DFT results

DFT-PBE run on Al3Ag (Pm-3m) (remark: doubtful: the cell and its end members may not have kept one structure) finished: ΔE_mix vs. Fm-3m Al and Fm-3m Ag = 33.44 meV per atom
DFT-PBEsol run on AlAg3 (Pm-3m) (remark: doubtful: it includes the strain energy of another functional's geometry) finished: ΔE_mix vs. Fm-3m Al and Fm-3m Ag = -89.71 meV per atom